Simulation summary

MACE-MPA-0 (machine-learned potential) run on Mg3Zr2O7 (space group Cmc21) finished: lowest zone-center optical phonon frequency (negative if imaginary) = -94.11 1/cm
revPBE+D3(BJ) run on ordered Ga0.4Al0.6P0.4As0.6 (space group Imm2) finished: effective mass of electrons = 0.24 m_0
PBE0 run on Hf3SSe5 (space group P3m1), at 2 gigapascals finished: calculated minimum vertical band gap = 2.557 eV
hybrid DFT (HSE06) run on ordered W0.5Mo0.5S2, freestanding sheet finished: ionisation energy = 6.21 eV
DFT (PBEsol) run on Hf5CN4 (space group R-3m) finished: V/N = 11.5 Å³ per atom
DFT-LDA run on Mn2PbBaO6 (space group P-6m2) finished: total magnetic moment per atom = 0.58 μB/atom
LDA+U run on FeMgO3 (space group R-3) finished: density of states within about 0.2 eV of the Fermi energy = 0.314 states/eV per atom, spin polarisation near the Fermi level = 100 %, largest atomic spin magnetic moment = 3.594 Bohr magnetons
RPBE run on ScAlO3 (space group R3c), -3.6% uniaxial strain along [0001] finished: energy relative to the unstrained structure = 8.890 meV atom⁻¹, uniaxial normal stress (compression negative) = -7.706 GPa